formula  symmetry  system  functional  result
MgSb$_{6}$  P$\bar{3}$1m, No. 162  -  a learned potential, on slabs that it relaxed and DFT didn't  area-weighted surface energy of the Wulff shape (MLIP-relaxed slabs, no DFT relaxation) 0.26 J/m²; area fraction of the dominant facet family in the Wulff shape (MLIP-relaxed slabs, no DFT relaxation) 47 %; flatness of the Wulff polyhedron based on surface slabs relaxed only with a machine-learned force field 1; elongation of the Wulff construction from slabs optimized with a machine learning interatomic potential but not with DFT 1.23; equilibrium morphology sphericity (slabs optimised by ML potential, not by DFT) 0.94
CsGeHf$_{2}$Te$_{2}$  P6$_{3}$/mmc, No. 194  face: (0 0 1)  a learned potential, on slabs that it relaxed and DFT didn't  area-weighted surface energy of the Wulff shape (MLIP-relaxed slabs, no DFT relaxation) 0.63 J/m²; area fraction of the dominant facet family in the Wulff shape (MLIP-relaxed slabs, no DFT relaxation) 51 %; flatness of the Wulff polyhedron based on surface slabs relaxed only with a machine-learned force field 1.53; elongation of the Wulff construction from slabs optimized with a machine learning interatomic potential but not with DFT 1; equilibrium morphology sphericity (slabs optimised by ML potential, not by DFT) 0.88; area fraction of {001} facets in the Wulff shape (MLIP-relaxed slabs, no DFT relaxation) 40 %
C$_{9}$Ca$_{4}$Hf  Im$\bar{3}$m, No. 229  -  a learned potential, on slabs that it relaxed and DFT didn't  area-weighted surface energy of the Wulff shape (MLIP-relaxed slabs, no DFT relaxation) 1.59 J/m²; area fraction of the dominant facet family in the Wulff shape (MLIP-relaxed slabs, no DFT relaxation) 61 %; flatness of the Wulff polyhedron based on surface slabs relaxed only with a machine-learned force field 1; elongation of the Wulff construction from slabs optimized with a machine learning interatomic potential but not with DFT 1; equilibrium morphology sphericity (slabs optimised by ML potential, not by DFT) 0.98
As$_{4}$Ga$_{2}$GeZn  I$\bar{4}$2m, No. 121  -  a learned potential, on slabs that it relaxed and DFT didn't  area-weighted surface energy of the Wulff shape (MLIP-relaxed slabs, no DFT relaxation) 0.91 J/m²; area fraction of the dominant facet family in the Wulff shape (MLIP-relaxed slabs, no DFT relaxation) 45 %; flatness of the Wulff polyhedron based on surface slabs relaxed only with a machine-learned force field 1; elongation of the Wulff construction from slabs optimized with a machine learning interatomic potential but not with DFT 1.04; equilibrium morphology sphericity (slabs optimised by ML potential, not by DFT) 0.95